DFT results

| Formula | Symmetry | Method | Remark | Calculated bandgap energy [eV] |
|---|---|---|---|---|
| In1 Nb5 | P4/mmm | TM | - | 0.00 |
| C2 Mo1 Si1 | R3m | PBEsol | - | 0.00 |
| MgHg3SeTe3 | R3m | r2SCAN+SOC | doubtful: the gap is so narrow that the bands may be crossed or inverted | 0.12 |
| Ba2 K1 O5 Ta1 | Immm | HSE06 | - | 4.77 |